Computed values

formula, symmetry, case, method, remark, result
zincblende indium bismuthide, -, -, hybrid DFT (HSE06), -, calculated band gap 0.00 eV
V4CrCo, P4/mmm, "(110) surface, 6.1 Å film", DFT (r2SCAN), doubtful, surface energy σ 2.60 J/m²
In₂SbBi(110) surface, "I4̄2d, no. 122", thickness t = 7.0 Å, HLE16, -, calculated band gap 0.82 eV
La₂Ni₄AuSb₃, "P4̄m2, no. 115", "Ag on the Au site (AgAu), 1 out of 4", r2SCAN+rVV10, -, energy of substitution 0.46 eV
roterbärite (CuPdBiSe₃), -, "(001) slab, thickness t = 6.7 Å", hybrid DFT (HSE06), -, E_vac − E_VBM 5.69 eV
Sr3Ti2AlO9, P-3m1, "neutral Ti vacancy, 45-atom cell", BEEF-vdW, -, mean density of states in a window of roughly ±0.4 eV centred on EF 0.675 states/eV per atom
Au₂SiSb₅Se₆, "P1, no. 1", dopant pair: middle, hybrid DFT (HSE06), doubtful: it includes the strain energy of another functional's geometry, E_int of the pair (< 0 for attraction) 0.104 eV
LiSeAsS, Pm, "neutral Se-on-S antisite, 48-atom cell", DFT (r2SCAN), doubtful: a label or description may not fit the structure that was computed, average nearest-neighbor outward relaxation at the defect site 0.044 Å
La₄AgAl, "P4/mmm, no. 123", "neutral vacant La site (VLa) (next to 1 Ag, 4 Al and 9 La), 24-atom simulation cell, with respect to the elemental phases", hybrid DFT (HSE06), doubtful: it includes the strain energy of another functional's geometry, E_form 0.49 eV
A15 Mo₃Sn, -, "Ir on the Sn site (IrSn), 1 out of 8", hybrid DFT (HSE06), -, energy of substitution -0.28 eV
SrNiGe₃, "I4mm, no. 107", -, hybrid DFT (HSE06), doubtful: it includes the strain energy of another functional's geometry, heat of formation -0.45 eV per atom
MgCoCrS₄, "Imma, no. 74", "Bi on the S site (BiS) (next to 2 Co, 1 Cr and 1 Mg), 1 out of 16", HISS, -, calculated width of the largest electronic gap close to EF 0.924 eV; calculated E_LUMO − E_HOMO 0.924 eV; net magnetic moment of the simulation cell (spin only) 13 μB; max. atomic spin moment ms 3.175 μB
Mn₃N(112̄0) surface, "P6̄m2, no. 187", thickness t = 5.1 Å, hybrid DFT (HSE06), -, mean density of states in a window of roughly ±0.2 eV centred on EF 0.198 states/eV per atom; spin polarization ratio near the Fermi energy 48.03 %
Co₆HfZr₂Si₆, "Fmmm, no. 69", -, SevenNet-0 (machine-learned potential), -, bulk modulus B 174 GPa
yttrium iodide, -, "neutral vacant Y site (VY) in a sheet, supercell size: 32 atoms", HISS, doubtful, E_vac − E_VBM 6.75 eV
K₂LiAlP₂, "Ibam, no. 72", -, hybrid DFT (HSE06), -, calculated width of the largest electronic gap close to EF 2.659 eV; calculated E_LUMO − E_HOMO 2.659 eV
palmierite-type Ba₃Nb₂O₈, -, "Sn on the Nb site (SnNb), 1 out of 4", hybrid DFT (HSE06), -, calculated width of the largest electronic gap close to EF 4.449 eV; calculated E_LUMO − E_HOMO 0.000 eV; net magnetic moment of the simulation cell (spin only) 1 μB; max. atomic spin moment ms 0.301 μB
Fe₂PdNi₆(001) surface, "C2/m, no. 12", thickness t = 7.1 Å, PBEsol+DMFT, -, max. long-lived d moment (PM state) 2.608 μB; highest instantaneous on-site magnetic moment of the d electrons 2.793 μB
Mg₃Sn₂ZnO₆, "Pm, no. 6", "neutral vacant Sn site (VSn) (site 1 of 2), supercell size: 24 atoms", SCAN, -, calculated width of the largest electronic gap close to EF 1.409 eV; calculated E_LUMO − E_HOMO 0.845 eV
Ba₄SeTe₃, "Pmmm, no. 47", "P on the Te site (PTe) (site 2 of 2), 1 out of 12", r2SCANh, doubtful, calculated width of the largest electronic gap close to EF 1.187 eV
Ag2TlAlS4, I-4, -, DFT (r2SCAN), -, elastic stiffness c44 20.77 GPa; Hill-averaged Poisson ratio 0.379; longitudinal wave velocity of the polycrystalline aggregate 4.007 km/s; polycrystalline shear wave velocity 1.767 km/s; ΘD (elastic) 207.8 K
Pd₆ZnIn₅, "C2/m, no. 12", "Ag on the Pd site (AgPd) (next to 7 In, 6 Pd and 1 Zn), 1 out of 12", HISS, -, mean density of states in a window of roughly ±0.4 eV centred on EF 0.237 states/eV per atom
beta-molybdenum digermanide(100) surface, "I4/mmm, no. 139", thickness t = 4.9 Å, PBEsol+DMFT, -, max. long-lived d moment (PM state) 0.095 μB; highest instantaneous on-site magnetic moment of the d electrons 1.765 μB; quasiparticle mass enhancement 1/Z 1.067
ThZrTiO6, Cm, "(010) surface, 5.8 Å film", r2SCAN+rVV10, -, E_vac − E_VBM 6.32 eV
Ir2Cu3Al5, C2/m, -, DFT (r2SCAN), -, unit-cell parameter a 11.89 Å; unit cell dimension b 4.105 Å; unit-cell edge length c 7.026 Å
GaAlSe₃, "C2/m, no. 12", -, GAM, -, me* 0.19 m_e
Y₂Ni₃ZnGa₄, "P4̄m2, no. 115", "neutral Ni-on-Y antisite (NiY), supercell size: 30 atoms", DFT (r2SCAN), -, average nearest-neighbor outward relaxation at the defect site -0.022 Å; max. displacement of host atoms 0.178 Å
HfZr₂NbN₄, "R3m, no. 160", -, MACE-MPA-0 (machine-learned potential), -, modulus of rigidity (Hill average) 115.8 GPa; Hill-averaged Young's modulus 304.0 GPa; elastic stiffness c11 413.9 GPa; elastic stiffness c12 180.2 GPa; elastic stiffness c13 211.4 GPa; elastic stiffness c33 392.0 GPa
HfZrAu₂Ge₄, "P4mm, no. 99", "neutral vacant Zr site (VZr), supercell size: 32 atoms", DFT-PBEsol, -, mean density of states in a window of roughly ±0.4 eV centred on EF 0.445 states/eV per atom
Mg5Ag4Cu, P4/mmm, "(101) surface, 12.6 Å film", hybrid DFT (HSE06), doubtful: it includes the strain energy of another functional's geometry, surface energy σ 1.06 J/m²
CrAl, "Imma, no. 74", -, PBEsol+DMFT, -, max. long-lived d moment (PM state) 0.353 μB; highest instantaneous on-site magnetic moment of the d electrons 1.985 μB
Nb4W3, R-3m, "(0001) surface, 13.0 Å film", DFT-PBEsol, -, mean density of states in a window of roughly ±0.2 eV centred on EF 0.790 states/eV per atom